First-principles data

BaSr2Ti3O9 [P-3m1] was studied in DFT-PBE (remark: doubtful: it includes the strain energy of another functional's geometry), where its E_form equals -3.12 eV/atom.

Within DFT-PBE, Re2S7SeSn2 [P3m1] (remark: doubtful: it includes the strain energy of another functional's geometry) is found to have an E_form of -0.06 eV/atom.

Within DFT-PBEsol, ordered ZnS0.2Te0.8 [R3m] is found to have an E_form of -0.44 eV/atom.

BiGeSbSe4 [I-4m2] was studied in DFT-PBEsol, where its E_form equals -0.20 eV/atom.

Within DFT-PBEsol, BaO6SrTi2 [P4/mmm] is found to have an E_form of -3.21 eV/atom.

Fe12P7Zr2 [P-6] was studied in DFT-PBE, where its E_form equals -0.76 eV/atom.

C2SiW [P3m1] was studied in DFT-PBEsol, where its E_form equals 0.20 eV/atom.

CoFeNi2 [P4mm] was studied in MACE-MPA-0 (machine-learned potential), where its E_form equals -0.02 eV/atom.

Within PET-OMAD-S (machine-learned potential), BrI2K3 [P4/mmm] is found to have an E_form of -1.62 eV/atom.

Within revTPSS, Ti5CN4 [I4/m] (remark: doubtful: it includes the strain energy of another functional's geometry) is found to have an E_form of -1.66 eV/atom.

TlNaPb2I6 [P4/mmm] was studied in PET-MAD-S 1.6 (machine-learned potential), where its E_form equals -0.85 eV/atom.

CrFeP2Pd2 [P-62m] was studied in DFT-PBEsol (remark: doubtful: it includes the strain energy of another functional's geometry), where its E_form equals -0.31 eV/atom.

Ga3AlO6 [R3] was studied in SevenNet-l3i5 (machine-learned potential), where its E_form equals -2.11 eV/atom.

ordered PtIn1.5Ga0.5 [P-4m2] was studied in DFT (LDA), where its E_form equals -0.49 eV/atom.

HfSi6Ta2 [C222] was studied in rSCAN (remark: doubtful: it includes the strain energy of another functional's geometry), where its E_form equals -0.46 eV/atom.

CHf2S MAX phase was studied in MACE-MPA-0 (machine-learned potential), where its E_form equals -1.38 eV/atom.